{"formula": "LaIr2CoAl4", "sg": "No. 166", "case": "neutral Va_Al center (4-fold site), 32-atom cell", "xc": "HSE06", "density of states within about 0.4 eV of the Fermi level [states/eV per atom]": 0.352}
{"formula": "TiGeTe6", "sg": "No. 12", "case": "two-dimensional crystal, 1 layer", "xc": "optB86b-vdW", "remark": "doubtful: it includes the strain energy of another functional's geometry", "formation energy [eV/atom]": -0.20}